First-principles data

CuAuSe₃S in P2₁/m, #11 by r2SCAN -> hole eff. mass (b direction) 0.38 mₑ, hole effective mass at 12° from the normal to the bc plane 0.41 mₑ, hole band mass in a direction inclined at 12° to [001] 1.8 mₑ
tantalum(V) fluoride in Pnma, #62 by r2SCAN+rVV10 -> n(Ta 5d) per atom summed over filled states 2.0, centre of gravity of the occupied Ta 5d states with respect to the top of the valence band -2.78 eV, n(F 2p) per atom summed over filled states 5.5, centre of gravity of the occupied F 2p states with respect to the top of the valence band -1.44 eV
MgMnAu₂O₆ in C2/c, #15 by r2SCAN+U -> stiffness coefficient c11 275 GPa, stiffness coefficient c12 73.4 GPa, stiffness coefficient c13 111 GPa, stiffness coefficient c22 87.9 GPa, stiffness coefficient c23 54.4 GPa, stiffness coefficient c33 226 GPa
BaMgBiH in P3m1, #156 by r2SCAN+rVV10 -> linear pressure coefficient of E_g -26.7 meV/GPa, calculated volumetric deformation potential of the energy gap 0.86 eV, calculated a_V (lowest direct gap) -1.95 eV, hydrostatic bulk modulus 32.0 GPa
C₁₆H₁₇F₃N₂O₂ in P1̄, #2 by r2SCAN with spin–orbit coupling -> r2SCAN+SOC band gap 2.53 eV
Sr2Mn2O5 in Cmmm by r2SCAN+U -> m_e* (DOS) 2.1 mₑ, effective density of states for electrons at T = 300 K 7.6e+19 per cm³, CB1–CB2 separation within the CBM spin channel 0.26 eV, m_h* 0.68 mₑ, effective hole mass for density of states calculations 2.2 mₑ, effective density of states for holes at T = 300 K 8.1e+19 per cm³
Ti3Nb2In2 in C2/m by r2SCAN -> magnetisation μ_0M 0.049 T, DOS spin polarization at E_F 4 %
LaFeAl9 in P63/mmc by r2SCAN -> ε″ (interband, 3 eV) 18, ε″ (interband, 5 eV) 7.0
HgZr₂I₄ in C2/m, #12 by r2SCAN+rVV10 -> mean Hg Bader volume 43.1 Å3, mean Zr Bader volume 17.3 Å3, mean I Bader volume 39.5 Å3
magnesium manganese(III) oxide in I4₁/a, #88 by r2SCAN+U -> zz component of the Mg electric-field-gradient tensor in its principal axis system 0.028 ×10²¹ V/m², electric field gradient asymmetry η at the magnesium nucleus 0.00, magnitude of e²qQ/h at the Mg site 0.136 MHz, highest ν_NQR(Mg) 0.041 MHz, zz component of the Mn electric-field-gradient tensor in its principal axis system -2.22 ×10²¹ V/m², electric field gradient asymmetry η at the manganese nucleus 0.78
vanadium trifluoride in C2/c, #15 by r2SCAN+U -> VBM offset between the two spin channels 3.79 eV, opposite-spin conduction band edge above the CBM 1.21 eV
Rb₃UTe₄ in P2/c, #13 by r2SCAN+rVV10 -> m_e* (DOS) 8.3 mₑ, effective density of states for electrons at T = 300 K 6e+20 per cm³, CB1–CB2 separation within the CBM spin channel 0.00 eV, m_h* 10 mₑ, effective hole mass for density of states calculations 8.4 mₑ, effective density of states for holes at T = 300 K 6.1e+20 per cm³
Sr₃Ni₆As₂P₄ in Immm, #71 by r2SCAN -> Sr-4d N(E_F) per eV per Sr atom 0.37, Ni-3d N(E_F) per eV per Ni atom 0.72, As-4s N(E_F) per eV per As atom 0.039, As-4p N(E_F) per eV per As atom 0.46, P-3p N(E_F) per eV per P atom 0.51
LaPdZn₁₁ in C2/m, #12 by r2SCAN -> zz component of the La electric-field-gradient tensor in its principal axis system 6.70 ×10²¹ V/m², electric field gradient asymmetry η at the lanthanum nucleus 0.93, magnitude of e²qQ/h at the La site 33.4 MHz, highest ν_NQR(La) 6.49 MHz, zz component of the Pd electric-field-gradient tensor in its principal axis system -0.99 ×10²¹ V/m², electric field gradient asymmetry η at the palladium nucleus 0.64
ScOs₃B₄ in Cmcm, #63 by r2SCAN -> nearest-neighbour spacing d(B–B) 2.03 angstrom, Os–B nearest-neighbor distance 2.19 angstrom, Sc–B nearest-neighbor distance 2.59 angstrom
V2Ni5Ir2 in P-1 by r2SCAN -> unscreened Drude plasma frequency ħω_p 2.90 eV, lowest bare plasma energy over all polarisations 2.49 eV, energy of the lowest-lying plasmon 23.24 eV, quasi-static Q_LSPR (−ε_1/ε_2) at 633 nm 0.02, opaque-surface solar absorptance α_sol 32 %, T_vis of a 10 nm film 9 %